First-principles data

| compound | space group | theory | volumetric mass density [g/cm^3] | energy relative to competing phases [meV per atom] | cohesive energy (E_coh) [eV per atom] | electronic density of states at the Fermi level N(E_F) [per eV per atom] |
|---|---|---|---|---|---|---|
| SrMgBiSb | P4/nmm, No. 129 | r2SCAN+rVV10 | 5.97 | 28 | 3.10 | 0.21 |